Simulation summary

DFT (LDA) predicts that orthorhombic GeSc2Se2S2 (#44) (remark: doubtful: it includes the strain energy of another functional's geometry) has an energy of mixing from GeSc2Se4 and GeSc2S4 in the I-4m2 structure of 14.34 meV/atom.